Simulation summary

Formula & Space group & Theory & Remark & ΔH$_{mix}$ relative to BAl$_4$As$_3$Sb$_2$ (R3m) and InAl$_4$As$_3$Sb$_2$ (R3m) [meV per atom] \\
\hline
InBAl$_8$As$_6$Sb$_4$ & Pm, #6 & DFT (PBE) & doubtful: it includes the strain energy of another functional's geometry & -13.33 \\